Calculated properties

Compound  Case  Method  Upward displacement of the Si atom at 6.16 fs [Å]  Upward displacement of the Si atom at 13.05 fs [Å]  Upward displacement of the Si atom at 19.52 fs [Å]  Upward displacement of the Si atom at 27.62 fs [Å]  Upward displacement of the Si atom at 36.2 fs [Å]  Upward displacement of the Si atom at 45.46 fs [Å]
H-covered Si0.5Ge0.5(100)(2×1) (two H per dimer, one on each atom)  recoil ejection of Si from the surface, kick along the outward normal to the Si atom, which has 3 Si-Ge and 1 Si-Si bonds to the surface and lies 2.69 Å below the highest atom, 1.22 nm² cell at 0 K, one trajectory after a recoil of 11.6 eV  r²SCAN molecular dynamics  0.54  1.07  1.51  2.02  2.53  3.04